## tetragonal AlCo₈ (space group I4/mmm, No. 139), (001) facet, 5.2 Å thick film
PET-OMat-S (machine-learned potential) results
surface energy per unit area: 2.51 J/m^2